DFT results

With DFT-PBEsol, we obtain for Mn substituting for Ti in ilmenite TiFeO3 (space group R-3) (25% Mn) an electronic DOS in a window of about ±0.4 eV centered on the Fermi energy of 0.407 states/eV per atom, an electron spin polarization in an energy window around E_F of -95.30 %, a total spin magnetic moment of the cell of 19 μ_B and a maximum site-projected spin moment of 3.611 μ_B.
With DFT-PBEsol, we obtain for the (11-20) face of In2GaN3 (space group P3m1) (slab thickness = 6.8 Å) an E_vac − E_VBM of 5.37 eV.
Calculations on the (100) face of tetragonal BaPbO3 (slab thickness = 12.0 Å) with PBE+D3 yield an electron affinity (EA) of 5.91 eV.
Calculations on MgCd3O4 (space group P-43m) with PBE+D3(BJ) yield a highest zone-center phonon frequency of the computed cell of 496.8 1/cm and an alloy formation enthalpy from the F-43m parent compounds CdO and MgO of 4.521 meV atom⁻¹.
Calculations on rock-salt ZrC (space group Fm-3m) with DFT-PBEsol yield an electronic DOS in a window of about ±0.4 eV centered on the Fermi energy of 0.160 states/eV per atom.
With DFT (LDA), we obtain for the (10-11) face of BaCd2Sb2 (space group P-3m1) (slab thickness = 3.7 Å) (remark: doubtful: it includes the strain energy of another functional's geometry) a surface energy γ of 0.54 J/m2.
Calculations on bcc In with DFT (LDA) yield an electronic DOS in a window of about ±0.2 eV centered on the Fermi energy of 0.454 states/eV per atom and an avg. Fermi velocity v_F of 15.29 10⁵ m/s.
Calculations on K2AlF5 (space group P4/mmm) with DFT-PBE yield a formation energy per atom of -3.21 eV atom⁻¹.
With DFT-PBEsol, we obtain for B2 GdAg an electronic DOS in a window of about ±0.4 eV centered on the Fermi energy of 1.953 states/eV per atom, an electron spin polarization in an energy window around E_F of -48.30 % and a maximum site-projected spin moment of 6.825 μ_B.
Calculations on the neutral Li interstitial in MgZnO2 (space group R3m) (28-atom supercell under +3% (0001) biaxial strain ({111} of the parent cubic lattice), pure-element chemical potentials) with DFT-PBE yield a defect formation enthalpy ΔH_f of -0.14 eV.
With PET-OMat-S (machine-learned potential), we obtain for the (11-20) face of LiYS2 (space group R-3m) (slab thickness = 3.9 Å) a surface energy γ of 0.65 J/m2.
With DFT-PBE, we obtain for a neutral Lu monovacancy in RbLuSe2 (space group R-3m) (supercell of 28 atoms) (remark: doubtful) a total spin magnetic moment of the cell of 2.127 μ_B and a maximum site-projected spin moment of 0.171 μ_B.
Calculations on the (10-10) face of AuAg (space group R-3m) (slab thickness = 5.1 Å) with EAM (force field) yield a surface energy γ of 1.05 J/m2.
Calculations on a neutral O vacancy (site 1 of 2) in SiO2 (space group P6322) (36-atom cell) with DFT-PBEsol (remark: doubtful: the cell's symmetry or starting geometry may have kept it from a lower structure) yield an avg. 1NN radial relaxation around the defect (+ outward, − inward) of -0.314 angstrom and a largest displacement of a host atom of 0.638 angstrom.
With DFT-PBE, we obtain for the (10-11) face of GeSb2Te4 (space group R-3m) (slab thickness = 7.3 Å) (remark: doubtful: it includes the strain energy of another functional's geometry) a surface energy γ of 0.21 J/m2.
Calculations on a Br-on-Te substitution in HgZnSeTe (space group Pmm2) (site fraction 1/8) with DFT (LDA) (remark: doubtful: it includes the strain energy of another functional's geometry) yield an energy of substitution of -0.19 eV.
Calculations on a neutral N monovacancy (site 5 of 5) in In2Ga3N5 (space group R3m) (30-atom simulation cell, with respect to the elemental phases) with DFT-PBE (remark: doubtful: it includes the strain energy of another functional's geometry) yield a defect formation enthalpy ΔH_f of 2.91 eV.
Calculations on SnSiGeO6 (space group P1) with DFT-PBE yield a conduction-band effective mass of 0.50 m_0.
Calculations on InGaAl2Se6 (space group P1) with DFT-PBEsol yield a lattice constant a of 3.836 angstrom, a unit cell dimension b of 6.135 angstrom and a cell length c of 10.97 angstrom.
In the lab, CaF2 (Fm-3m) shows an ionisation energy of 11.96 eV (printed as work function, Fermi energy plus half the gap). With WC, we obtain for the (111) surface of CaF2 (space group Fm-3m) (12.7 Å film) an E_vac − E_VBM of 8.07 eV.
Calculations on Ti3Be (space group Immm) with DFT-PBE yield an electronic DOS in a window of about ±0.4 eV centered on the Fermi energy of 1.099 states/eV per atom, a highest zone-center phonon frequency of the computed cell of 500.2 1/cm, a polarization-averaged intraband plasma energy of 2.644 eV and a ⟨ρλ⟩ (orientational average) of 14.93 10⁻¹⁶ Ω m².
Calculations on a neutral Ge monovacancy (next to 4 Ge) in Ge2SiC (space group Cm) (32-atom simulation cell, with respect to the elemental phases) with optB86b-vdW (remark: doubtful: it includes the strain energy of another functional's geometry) yield a defect formation enthalpy ΔH_f of 0.00 eV.
Calculations on HfTi4N5 (space group R-3m) with WC yield an electronic DOS in a window of about ±0.4 eV centered on the Fermi energy of 0.396 states/eV per atom.
With DFT-PBEsol, we obtain for WMoSSe3 (space group P3m1) (under -2% of biaxial strain in the (0001) plane) a calculated largest gap near E_F of 0.733 eV and a calculated HOMO-LUMO gap of 0.733 eV.